DFT results

HSEsol predicts that CuAl8 [I4/mmm] (+2% biaxial strain in the (001) plane, other dimensions held) has an electronic DOS in a window of about ±0.2 eV centered on the Fermi energy of 0.297 states/eV per atom and a mean in-plane stress σ_∥ (positive = tensile) of 4.275 GPa.
r2SCAN+rVV10 predicts that AsSb2Te4 [R-3m, rhombohedral] has a volume per atom of 30.3 Å3/atom.
HSE predicts that Cs2NaLi2Br5 [P1, triclinic] (+3% uniaxial deformation along [100], cell otherwise fixed) has a computed smallest valence-to-conduction band gap at the same k-point of 5.385 eV.
rev-vdW-DF2 predicts that PS2 [P42nm, tetragonal] has a computed smallest valence-to-conduction band gap at the same k-point of 0.390 eV.